{"compound": "Zn₃Hg₃Cd₂S₈", "space_group": "#81", "system": "Al_Zn defect (site 1 of 2), substitution level 1/6", "method": "r2SCAN+D3(BJ)-ATM", "substitutional energy [eV]": -0.1}
{"compound": "GeTiTe₃", "space_group": "#148", "system": "free-standing 2D crystal, 1L", "method": "rVV10+SOC", "magnetic moment per atom [μB/atom]": 0.1}
{"compound": "Pt₇CaSb₂P₂", "space_group": "#139", "method": "r²SCAN", "a [Å]": 3.926, "length of lattice vector c [Å]": 29.39}
{"compound": "Ga₃Nb₅ (101)", "space_group": "#140", "system": "4.5-Å-thick slab", "method": "HSE06", "remark": "doubtful: it includes the strain energy of another functional's geometry", "surface energy [J/m²]": 2.1}